With PBE, we obtain for cubic LaPt (space group Fm-3m) a magnetic moment of 0.00 Bohr magnetons per atom.